| formula | case | theory | remark | result |
|---|---|---|---|---|
| adsorbed CH₃O on Ru(10-15) (cyclopentadienyl precoverage 1.8 nm⁻²) | in-plane cell area 1.69 nm² | optB88-vdW//rev-vdW-DF2 | the same calculation in rev-vdW-DF2 missed its lab check on clean surfaces | energy of formation from CH₄(g), H₂O(g) and H₂(g) -0.02 eV |
| CH2 adsorbed on Mo(110) precovered with 2.9 (CH3)3CN per nm² | 1.75 nm² cell | RPBE//rev-vdW-DF2 | the same calculation in rev-vdW-DF2 missed its lab check on clean surfaces | ΔE_form (ref. CH₄(g) and H₂(g)) 1.04 eV |
| Al(CH₃)Cl on Rh(100) | - | r2SCAN+rVV10//rev-vdW-DF2 | the same calculation in rev-vdW-DF2 missed its lab check; some starts fell apart, so it may be short-lived | formation energy taking Al(s), CH₄(g), HCl(g) and H₂(g) as the reference states -2.99 eV |